Calculated properties

formula, functional, energy difference ΔE with respect to the I-4 phase [meV atom⁻¹]
stannite-type Cu₂ZnSnS₄, AM05, 2.74